- the aqueous cleavage of the Si-N bond of Si(NH2)(OH)2-NH2 (a cluster model of silicon nitride) by two HF, 3 further explicit waters, etchant at 1 mol/L, its parts already together, associative path: ωB97M-V/SMD//B3LYP-D4 (remark: this method missed its lab check) ΔG(separated reactants → reactant complex) at 25 °C -12.5 kJ/mol, ΔG_TS1 relative to the sum of the isolated reactants (Si–F bond making, T = 25 °C) 1.3 kJ/mol, Gibbs free energy of the first intermediate (adduct) relative to the separated reactants at 25 °C -48.4 kJ/mol, ΔG‡ of TS2 (2 H transfers) measured from the separated reactants at 25 °C -38.5 kJ/mol, Gibbs energy ΔG of the 2nd intermediate (addition complex) relative to the infinitely separated reactants at 25 °C -84.8 kJ/mol, G_rel of the 3rd TS (Si-F bond-forming step, T = 25 °C, zero at separated reactants) -48.0 kJ/mol
- the aqueous cleavage of the Si-N bond of Si(NH2)F2-N(SiH3)2 (a cluster model of silicon nitride) by H2PO4⁻, 3 further explicit waters, etchant at 1 mol/L, associative path: ωB97M-V/SMD//B3LYP-D4 (remark: this method missed its lab check) ΔG(separated reactants → reactant complex) at 25 °C 21.8 kJ/mol, Gibbs free energy of the first intermediate (adduct) relative to the separated reactants at 25 °C -2.8 kJ/mol, ΔG‡ of TS2 (2 H transfers) measured from the separated reactants at 25 °C 9.2 kJ/mol, Gibbs energy ΔG of the 2nd intermediate (addition complex) relative to the infinitely separated reactants at 25 °C -28.3 kJ/mol, G_rel of the 3rd TS (Si-O bond-forming step, T = 25 °C, zero at separated reactants) -9.7 kJ/mol, Gibbs energy of the third reaction intermediate (adduct) minus the summed Gibbs energies of the individual reactants at 25 °C -30.8 kJ/mol
- aqueous Si-Si cleavage reaction between HF and the Si(SiH₃)(OH)₂-SiH₃ cluster model of silicon, 1 extra explicit H2O, 1 M etchant, associative mechanism: ωB97M-V/C-PCM//B3LYP-D4 (remark: this method missed its lab check) ΔG(separated reactants → reactant complex) at 25 °C 22.1 kJ/mol, ΔG‡(TS1) relative to separated reactants (Si–F formation + 2 H transfers, 25 °C) 79.2 kJ/mol, ΔG(separated reactants → intermediate adduct) at 25 °C 56.1 kJ/mol, free-energy change at 25 °C on going from the separated reactants to the second transition state (in which Si–Si breaks and H is transferred) 102.6 kJ/mol, Gibbs energy ΔG of the post-reactive complex relative to the reactants at infinite separation (25 °C) -115.6 kJ/mol
- Hf–O bond cleavage in the hafnium silicate cluster model Hf(OSiH₃)₂(OH)–OSiH₃ by aqueous H₂O₂ with the reagent's O–O bond left intact, 1 M etchant, 3 more waters treated explicitly, bond from the metal to the incoming group forms first: LC-ωPBE-D3(BJ)/SMD//B3LYP-D4 (remark: this method missed its lab check; includes the metal's uptake of water; the metal may hold too few waters; forms with a further bridge, which can be much lower, were left out) ΔG(separated reactants → reactant complex) at 25 °C -40.9 kJ/mol, relative Gibbs energy of TS1 (Hf-O bond forming and H transfer, 25 °C, separated reactants taken as zero) 7.2 kJ/mol, free energy of intermediate 1 (bond not yet cleaved, new ligand other than water bound to the metal) at 25 °C with respect to the separated reactants -39.3 kJ/mol, ΔG‡ of TS2 (2 H transfers) measured from the separated reactants at 25 °C -10.6 kJ/mol, G(INT2) − G(separated reactants) at 25 °C (bond intact, new non-aqua ligand on the metal) -12.9 kJ/mol, TS3 free energy vs. free reactants (Hf-O bond rupture, 25 °C) 11.4 kJ/mol
- the aqueous cleavage of the Mo-O bond of MoO2(OH)-OMoO2OH (a cluster model of MoO3) by F⁻, 2 further explicit waters, etchant at 1 mol/L, a path on which the metal first binds the new group: ωB97M-V/SMD//B3LYP-D4 (remark: this method missed its lab check; includes the metal's uptake of water; the metal may hold too few waters; forms with a further bridge, which can be much lower, were left out) ΔG(separated reactants → reactant complex) at 25 °C -29.2 kJ/mol, relative Gibbs energy of TS1 (Mo-F bond forming and H transfer, 25 °C, separated reactants taken as zero) -23.2 kJ/mol, Gibbs free energy of the intermediate (bond intact, new non-water ligand on the metal) relative to the separated reactants at 25 °C -62.6 kJ/mol, Gibbs energy of the Mo–O cleavage/H-transfer transition state TS2 at 25 °C relative to the reactants at infinite separation -16.6 kJ/mol, Gibbs energy ΔG of the post-reactive complex relative to the reactants at infinite separation (25 °C) -37.4 kJ/mol
- aqueous cleavage of the Si-H bond in Si(SiH₃)₂(OH)-H (Si cluster model) by HF with H₃O⁺, associative reaction path, 1 M etchant as a preformed complex, 3 added explicit waters: r²SCAN-D4/SMD//B3LYP-D4 (remark: this method missed its lab check) ΔG(separated reactants → reactant complex) at 25 °C 25.0 kJ/mol, ΔG‡(TS1) relative to separated reactants (Si–F formation + 2 H transfers, 25 °C) 46.3 kJ/mol, ΔG(separated reactants → intermediate adduct) at 25 °C 27.3 kJ/mol, TS2 free energy referenced to the infinitely separated reactants (Si–H bond rupture and 2-fold H transfer, 25 °C) 54.2 kJ/mol, Gibbs energy ΔG of the post-reactive complex relative to the reactants at infinite separation (25 °C) -66.0 kJ/mol
- SiF₃–OSiH₃ + H₃O⁺(aq) (Si–O acid hydrolysis, SiO₂ cluster model), microsolvated by 4 extra waters, 1 mol/L etchant, associative route: ωB97M-V/C-PCM//B3LYP-D4 (remark: this method missed its lab check; probably too high, as the hydronium must stay beside the bond) ΔG(separated reactants → reactant complex) at 25 °C 33.8 kJ/mol, ΔG_TS1 relative to the sum of the isolated reactants (Si–O bond making, T = 25 °C) 52.9 kJ/mol, Gibbs free energy of the first intermediate (adduct) relative to the separated reactants at 25 °C 51.1 kJ/mol, ΔG‡ of TS2 (2 H transfers) measured from the separated reactants at 25 °C 68.6 kJ/mol, Gibbs energy ΔG of the 2nd intermediate (addition complex) relative to the infinitely separated reactants at 25 °C 53.5 kJ/mol, TS3 free energy vs. free reactants (Si-O bond rupture, 25 °C) 59.0 kJ/mol
- the aqueous cleavage of the Si-O bond of Si(CH3)2(OH)-OSi(OH)3 (a cluster model of a low-k organosilicate) by two HF, 3 further explicit waters, etchant at 1 mol/L, its parts already together, associative path: ωB97M-V/C-PCM//B3LYP-D4 (remark: this method missed its lab check) ΔG(separated reactants → reactant complex) at 25 °C 19.3 kJ/mol, ΔG_TS1 relative to the sum of the isolated reactants (Si–F bond making, T = 25 °C) 68.3 kJ/mol, ΔG(separated reactants → intermediate adduct) at 25 °C 38.4 kJ/mol, free energy of the second transition state (Si–O bond breaking and 2 hydrogen transfers) with respect to the isolated reactants at 25 °C 69.7 kJ/mol, Gibbs energy ΔG of the post-reactive complex relative to the reactants at infinite separation (25 °C) 19.4 kJ/mol
- cleavage of the Si–N bond of the silicon nitride cluster model SiF₃-NHSi(NH₂)₃ by HF in aqueous solution, microsolvated by 3 extra waters, 1 mol/L etchant, associative route: ωB97M-V/SMD//B3LYP-D4 (remark: this method missed its lab check) ΔG(separated reactants → reactant complex) at 25 °C 5.7 kJ/mol, ΔG_TS1 relative to the sum of the isolated reactants (Si–F bond making, T = 25 °C) 12.0 kJ/mol, Gibbs free energy of the first intermediate (adduct) relative to the separated reactants at 25 °C -51.9 kJ/mol, G(TS2) − ΣG(isolated reactants) for the Si–O bond-forming step at 25 °C -23.1 kJ/mol, Gibbs energy ΔG of the 2nd intermediate (addition complex) relative to the infinitely separated reactants at 25 °C -30.1 kJ/mol, ΔG(TS3, 2 H transfers) vs. separated reactants at 25 °C -2.4 kJ/mol
- aqueous cleavage of the Si-O bond of Si(OSi(OH)3)F2-OSi(OH)3 (a cluster model of SiO2) by acid hydrolysis with H3O⁺, microsolvated by 3 extra waters, 1 mol/L etchant, associative route: LC-ωPBE-D3(BJ)/SMD//B3LYP-D4 (remark: this method missed its lab check; probably too high, as the hydronium must stay beside the bond) ΔG(separated reactants → reactant complex) at 25 °C 26.5 kJ/mol, ΔG_TS1 relative to the sum of the isolated reactants (Si–O bond making, T = 25 °C) 60.9 kJ/mol, Gibbs free energy of the first intermediate (adduct) relative to the separated reactants at 25 °C 57.0 kJ/mol, free energy of the hydrogen-transfer transition state TS2 with respect to the isolated reactants at 25 °C 77.8 kJ/mol, Gibbs energy ΔG of the 2nd intermediate (addition complex) relative to the infinitely separated reactants at 25 °C 74.4 kJ/mol, free energy of the H-transfer transition state TS3 relative to the isolated reactants at 25 °C 75.6 kJ/mol
- aqueous Si–Si bond cleavage in SiH₂F-SiH₃ (a cluster model of silicon) by H2O with the assistance of H₃PO₄, microsolvated by 3 extra waters, 1 mol/L etchant, associative route: r²SCAN-D4/SMD//B3LYP-D4 (remark: this method missed its lab check) ΔG(separated reactants → reactant complex) at 25 °C 26.6 kJ/mol, relative Gibbs energy of TS1 (Si-O bond forming and H transfer, 25 °C, separated reactants taken as zero) 86.6 kJ/mol, Gibbs free energy of the first intermediate (adduct) relative to the separated reactants at 25 °C 56.3 kJ/mol, ΔG(IM2) relative to isolated reactants (bond cleaved, new group on central atom, T = 25 °C) 82.1 kJ/mol, Gibbs energy ΔG of the post-reactive complex relative to the reactants at infinite separation (25 °C) -82.1 kJ/mol
- WO₂(OH)–OWO₂OH + H₃O⁺(aq) (W–O acid hydrolysis, WO₃ cluster model), microsolvated by 3 additional H2O, c(etchant) = 1 mol/L, bond hydrolysis: PBE0-D3(BJ)/SMD//B3LYP-D4 (remark: this method missed its lab check; includes the metal's uptake of water; the metal may hold too few waters; forms with a further bridge, which can be much lower, were left out) ΔG(separated reactants → reactant complex) at 25 °C 2.0 kJ/mol, G(TS) − ΣG(isolated reactants) for W–O bond cleavage at 25 °C 37.1 kJ/mol
- splitting of TaO(OH)₂-OTaO(OH)₂ (model cluster for Ta₂O₅) at its Ta–O bond by the HF₂⁻ anion together with the NH₄⁺ cation in aqueous medium, 3 extra explicit H2O, [preassociated etchant] = 1 M, via initial coordination of the entering group to the metal: r²SCAN-D4/SMD//B3LYP-D4 (remark: this method missed its lab check; includes the metal's uptake of water; the metal may hold too few waters; forms with a further bridge, which can be much lower, were left out) ΔG(separated reactants → reactant complex) at 25 °C -77.7 kJ/mol, free energy of intermediate 1 (bond not yet cleaved, new ligand other than water bound to the metal) at 25 °C with respect to the separated reactants -131.6 kJ/mol, ΔG(TS3, 2 H transfers) vs. separated reactants at 25 °C -114.7 kJ/mol, ΔG of INT3 vs. separated reactants (bond intact, new ligand other than H2O on the metal, 25 °C) -139.4 kJ/mol, Gibbs energy ΔG of the post-reactive complex relative to the reactants at infinite separation (25 °C) -130.8 kJ/mol
- the aqueous oxidation of the Si-Ge bond of Si(OH)3-Ge(GeH3)3 (a cluster model of SiGe) by HO2⁻, 3 further explicit waters, etchant at 1 mol/L, multistep oxidation: ωB97M-V/C-PCM//B3LYP-D4 (remark: this method missed its lab check; a structure keeps a stray imaginary mode) ΔG(separated reactants → reactant complex) at 25 °C -23.8 kJ/mol
- the aqueous cleavage of the Ge-Si bond of Ge(OH)2-Si on an edge of a ten-atom cage cut from silicon and capped with H, as on a (100) face, with Si elsewhere (a cluster model of SiGe) by F⁻, 3 further explicit waters, etchant at 1 mol/L, associative path: r²SCAN-D4/SMD//B3LYP-D4 (remark: this method missed its lab check) ΔG(separated reactants → reactant complex) at 25 °C 13.7 kJ/mol, ΔG_TS1 relative to the sum of the isolated reactants (Ge–F bond making, T = 25 °C) 44.7 kJ/mol, Gibbs free energy of the first intermediate (adduct) relative to the separated reactants at 25 °C 31.6 kJ/mol, ΔG(IM2) relative to isolated reactants (bond cleaved, new group on central atom, T = 25 °C) 90.1 kJ/mol, free energy of the H-transfer transition state TS3 relative to the isolated reactants at 25 °C 96.7 kJ/mol, Gibbs energy ΔG of the post-reactive complex relative to the reactants at infinite separation (25 °C) 39.6 kJ/mol
- aqueous cleavage of the Ge-Ge bond of GeH-Ge at a corner of a ten-atom cage cut from germanium and capped with H, as on a (111) face (a cluster model of germanium) by F⁻, direct mechanism with no adduct intermediate, 3 additional explicit waters, etchant concentration 1 mol/L: ωB97M-V/SMD//B3LYP-D4 (remark: this method missed its lab check) ΔG(separated reactants → reactant complex) at 25 °C 29.2 kJ/mol, Gibbs free energy change from the separated reactants to the bond-cleaved intermediate bearing a new group on the central atom at 25 °C 131.4 kJ/mol, free energy of the Ge–O bond-forming/H-transfer transition state TS2 at 25 °C relative to the reactants at infinite separation 160.2 kJ/mol, Gibbs energy ΔG of the post-reactive complex relative to the reactants at infinite separation (25 °C) 83.2 kJ/mol
- the aqueous oxidation of the Si-Si bond of SiH2(SiH3)-SiH3 (a cluster model of silicon) by H2O2, 1 further explicit water, etchant at 1 mol/L, multistep oxidation: ωB97M-V/C-PCM//B3LYP-D4 (remark: this method missed its lab check) ΔG(separated reactants → reactant complex) at 25 °C 32.0 kJ/mol, ΔG_TS1 relative to the sum of the isolated reactants (Si–O bond making, T = 25 °C) 149.4 kJ/mol, free energy of the intermediate before bond cleavage with respect to the isolated reactants at 25 °C 144.6 kJ/mol, ΔG(isolated reactants → TS2) at 25 °C (Si-O forms while Si-Si and O-O break in TS2) 147.1 kJ/mol, Gibbs energy ΔG of the post-reactive complex relative to the reactants at infinite separation (25 °C) -464.9 kJ/mol
- SiF₃–N(CH₃)₂ + H₃O⁺(aq) (Si–N acid hydrolysis, SiCN cluster model), microsolvated by 3 extra waters, 1 mol/L etchant, associative route: PBE0-D3(BJ)/SMD//B3LYP-D4 (remark: this method missed its lab check) ΔG(separated reactants → reactant complex) at 25 °C 34.6 kJ/mol, relative Gibbs energy of TS1 (Si-O bond forming and H transfer, 25 °C, separated reactants taken as zero) 49.2 kJ/mol, ΔG(separated reactants → intermediate adduct) at 25 °C -32.9 kJ/mol, Gibbs energy of the Si–N cleavage/H-transfer transition state TS2 at 25 °C relative to the reactants at infinite separation 13.5 kJ/mol, Gibbs energy ΔG of the post-reactive complex relative to the reactants at infinite separation (25 °C) -83.1 kJ/mol
- Si–O bond cleavage in the silicon oxynitride cluster model Si(NH₂)(OH)₂-OSiH₃ by H₂F₃⁻ in aqueous solution, microsolvated by 3 extra waters, 1 mol/L etchant, associative route: ωB97M-V/SMD//B3LYP-D4 (remark: this method missed its lab check) ΔG(separated reactants → reactant complex) at 25 °C 0.8 kJ/mol, ΔG_TS1 relative to the sum of the isolated reactants (Si–F bond making, T = 25 °C) 21.5 kJ/mol, Gibbs free energy of the first intermediate (adduct) relative to the separated reactants at 25 °C -44.4 kJ/mol, free energy of the Si–F bond-forming/H-transfer transition state TS2 at 25 °C relative to the reactants at infinite separation -4.5 kJ/mol, Gibbs energy ΔG of the 2nd intermediate (addition complex) relative to the infinitely separated reactants at 25 °C -29.8 kJ/mol, free energy of the H-transfer transition state TS3 relative to the isolated reactants at 25 °C -23.2 kJ/mol
- SiH₃-SiH₃ silicon cluster model with its Si-Si bond oxidized by HO₂⁻ in aqueous solution, 1 extra explicit H2O, 1 M etchant, multistep oxidation: ωB97M-V/C-PCM//B3LYP-D4 (remark: this method missed its lab check; with so few waters the separated reactants lie too high, so the etchant seems too reactive) ΔG(separated reactants → reactant complex) at 25 °C 18.3 kJ/mol, free energy of the intermediate before bond cleavage with respect to the isolated reactants at 25 °C -5.9 kJ/mol, ΔG(isolated reactants → TS2) at 25 °C (Si-O forms while Si-Si and O-O break in TS2) 20.6 kJ/mol, Gibbs energy ΔG of the post-reactive complex relative to the reactants at infinite separation (25 °C) -522.4 kJ/mol
- SiH(OH)₂–GeH₃ + H₃O⁺(aq) (Si–Ge acid hydrolysis, SiGe cluster model), direct mechanism with no adduct intermediate, 3 additional explicit waters, etchant concentration 1 mol/L: ωB97M-V/SMD//B3LYP-D4 (remark: this method missed its lab check; probably too high, as the hydronium must stay beside the bond) ΔG(separated reactants → reactant complex) at 25 °C 31.1 kJ/mol, ΔG_TS1 vs. isolated reactants (Si-O forms, Si-Ge breaks, H transfer, 25 °C) 121.4 kJ/mol, Gibbs free energy change from the separated reactants to the bond-cleaved intermediate bearing a new group on the central atom at 25 °C 97.6 kJ/mol, ΔG‡ of TS2 (2 H transfers) measured from the separated reactants at 25 °C 98.5 kJ/mol, Gibbs energy ΔG of the post-reactive complex relative to the reactants at infinite separation (25 °C) -56.0 kJ/mol
- combined attack of HF(aq) and H₃O⁺(aq) that cleaves the Si–N bond in silicon nitride modeled as the cluster Si(OH)₃-NHSi(NH₂)₃, associative reaction path, 1 M etchant as a preformed complex, 3 added explicit waters: PBE0-D3(BJ)/SMD//B3LYP-D4 (remark: this method missed its lab check) ΔG(separated reactants → reactant complex) at 25 °C -48.5 kJ/mol, ΔG_TS1 relative to the sum of the isolated reactants (Si–F bond making, T = 25 °C) -19.0 kJ/mol, Gibbs free energy of the first intermediate (adduct) relative to the separated reactants at 25 °C -30.9 kJ/mol, free energy of the hydrogen-transfer transition state TS2 with respect to the isolated reactants at 25 °C -6.5 kJ/mol, Gibbs energy ΔG of the 2nd intermediate (addition complex) relative to the infinitely separated reactants at 25 °C -55.2 kJ/mol, TS3 free energy vs. free reactants (Si-N bond rupture, 25 °C) -47.4 kJ/mol
- the aqueous cleavage of the Ge-Si bond of GeH(SiH3)2-SiH3 (a cluster model of SiGe) by HF with H3O⁺, 3 further explicit waters, etchant at 1 mol/L, its parts already together, dissociative path: r²SCAN-D4/SMD//B3LYP-D4 (remark: this method missed its lab check) ΔG(separated reactants → reactant complex) at 25 °C 33.6 kJ/mol, Gibbs energy of the first transition state relative to the separated reactants (Ge-Si breaks and 2 H transfers, 25 °C) 180.4 kJ/mol, ΔG of INT relative to isolated reactants at 25 °C (bond broken, vacated site empty) 152.0 kJ/mol, G(TS2) − ΣG(isolated reactants) for the Ge–F bond-forming step at 25 °C 156.9 kJ/mol, Gibbs energy ΔG of the post-reactive complex relative to the reactants at infinite separation (25 °C) 39.1 kJ/mol
- aqueous cleavage of the Hf-O bond of Hf(OH)₃-OY(OH)₂(H₂O) (a cluster model of doped or mixed HfO₂) by H₃PO₄, 1 M etchant, 3 more waters treated explicitly, bond from the metal to the incoming group forms first: LC-ωPBE-D3(BJ)/SMD//B3LYP-D4 (remark: this method missed its lab check; includes the metal's uptake of water; the metal may hold too few waters; forms with a further bridge, which can be much lower, were left out) ΔG(separated reactants → reactant complex) at 25 °C -159.9 kJ/mol, ΔG_TS1 relative to the sum of the isolated reactants (Hf–O bond making, T = 25 °C) -130.8 kJ/mol, free energy of intermediate 1 (bond not yet cleaved, new ligand other than water bound to the metal) at 25 °C with respect to the separated reactants -192.4 kJ/mol, G(INT2) − G(separated reactants) at 25 °C (bond intact, new non-aqua ligand on the metal) -166.2 kJ/mol, TS3 free energy vs. free reactants (Hf-O bond rupture, 25 °C) -152.3 kJ/mol, Gibbs energy ΔG of the post-reactive complex relative to the reactants at infinite separation (25 °C) -162.1 kJ/mol